compound, space group, system, theory, remark, result, experimental value
Rh8Au, I4/mmm, on the lattice of Rh8Ni, WC, -, electronic density of states near the Fermi level (within about 0.2 eV) 1.438 states/eV per atom, -
rhombohedral CoRuTi2Sb2, R3m, lattice parameters set to Ti2FeCoSb2 values, r2SCAN, -, electronic density of states near the Fermi level (within about 0.2 eV) 0.871 states/eV per atom, -
trigonal Cu2AsCl, P3m1, at 1.5 GPa, PBEsol, -, electronic density of states near the Fermi level (within about 0.2 eV) 0.371 states/eV per atom; average electron speed at the Fermi level 5.009 10⁵ m/s, -
TaRu5Al4, P4/mmm, -, LAK, -, electronic density of states near the Fermi level (within about 0.2 eV) 0.546 states/eV per atom, -
CaAg6Sb2, P4/mmm, -, HSE06, -, electronic density of states near the Fermi level (within about 0.2 eV) 0.285 states/eV per atom; elastic stiffness c12 32.80 GPa; elastic stiffness c13 58.36 GPa; elastic stiffness c44 15.30 GPa, -
hexagonal TiO, P-62m, (0001) in-plane biaxial strain of -0.75%, r²SCAN+rVV10, -, electronic density of states near the Fermi level (within about 0.2 eV) 0.104 states/eV per atom, -
hexagonal PtRh5, P-62m, lattice parameters set to Pd5Pt values, HSE06, -, electronic density of states near the Fermi level (within about 0.2 eV) 1.287 states/eV per atom, -
orthorhombic Ni3PdFe3Mn, Imm2, -, r2SCAN, -, electronic density of states near the Fermi level (within about 0.2 eV) 0.676 states/eV per atom; spin polarisation in the vicinity of the Fermi level -65.68 %; maximum local spin moment 3.564 Bohr magnetons, -
orthorhombic In2Ru, Fddd, -, AM05, -, electronic density of states near the Fermi level (within about 0.2 eV) 0.119 states/eV per atom, -
orthorhombic AlCuAg, Imma, -, WC, -, electronic density of states near the Fermi level (within about 0.2 eV) 0.217 states/eV per atom, -
Mo3Ta5, P4/mmm, -, r2SCAN, -, electronic density of states near the Fermi level (within about 0.2 eV) 0.910 states/eV per atom, -
cubic GaNiAuTi, F-43m, lattice parameters set to TiPdNiGa values, AM05, -, electronic density of states near the Fermi level (within about 0.2 eV) 0.574 states/eV per atom; average electron speed at the Fermi level 3.996 10⁵ m/s; maximum local spin moment 0.000 Bohr magnetons, -
tetragonal NiV2, I4/mcm, -, PBEsol, -, electronic density of states near the Fermi level (within about 0.2 eV) 1.150 states/eV per atom, -
orthorhombic Al4NiPt4Ru, Amm2, -, r2SCAN, -, electronic density of states near the Fermi level (within about 0.2 eV) 0.414 states/eV per atom; spin polarisation in the vicinity of the Fermi level -14.54 %; maximum local spin moment 0.567 Bohr magnetons, -
hexagonal Sn2Zr, P6422, -, r2SCAN, -, electronic density of states near the Fermi level (within about 0.2 eV) 0.416 states/eV per atom, -
γ''-Ni3Nb, -, (001) in-plane biaxial strain of +0.75%, WC, -, electronic density of states near the Fermi level (within about 0.2 eV) 0.430 states/eV per atom; average electron speed at the Fermi level 3.953 10⁵ m/s, -
tetragonal Pb5CoGd, P4/mmm, -, r2SCAN, -, electronic density of states near the Fermi level (within about 0.2 eV) 0.509 states/eV per atom; spin polarisation in the vicinity of the Fermi level -26.56 %; maximum local spin moment 6.803 Bohr magnetons, -
CdRhCl6, R-3, -, MS0, -, electronic density of states near the Fermi level (within about 0.2 eV) 0.779 states/eV per atom, -
Mo4AlGeC2, P-6m2, -, PBEsol, -, electronic density of states near the Fermi level (within about 0.2 eV) 0.560 states/eV per atom; G_VRH 107.3 GPa; aggregate Young's modulus Y (VRH) 275.6 GPa; elastic stiffness c11 328.2 GPa; elastic stiffness c12 111.7 GPa; elastic stiffness c13 173.1 GPa, -
trigonal NiCo2Mo3Si3, P3m1, -2% uniaxial strain parallel to [1-100], r2SCAN, -, electronic density of states near the Fermi level (within about 0.2 eV) 0.516 states/eV per atom; E_strained − E_unstrained 1.833 meV atom⁻¹; stress along the uniaxial loading direction (positive for tension) -2.323 GPa, -
hexagonal VGe2, P6222, -, optB86b-vdW, "doubtful: the average over energy may be far from the value at the Fermi level itself, and can even change the other way", electronic density of states near the Fermi level (within about 0.2 eV) 0.627 states/eV per atom, -
orthorhombic InTa7, Cmmm, at 3 GPa, PBEsol, -, electronic density of states near the Fermi level (within about 0.2 eV) 0.762 states/eV per atom, -
orthorhombic AlCu2Co2Rh, Imm2, -, r2SCAN, "doubtful: the average over energy may be far from the value at the Fermi level itself, and can even change the other way", electronic density of states near the Fermi level (within about 0.2 eV) 0.697 states/eV per atom, -
cubic GaMn3, Fm-3m, -, BEEF-vdW, not the ground state, electronic density of states near the Fermi level (within about 0.2 eV) 1.004 states/eV per atom; average electron speed at the Fermi level 1.539 10⁵ m/s; spin polarisation in the vicinity of the Fermi level -46.33 %; maximum local spin moment 1.398 Bohr magnetons, "GaMn3 (D0_22, I4/mmm): ordered moment = 3.29 μB (for Mn, 2b site, total magnitude, tilted 21 deg from c-axis, neutron diffraction)"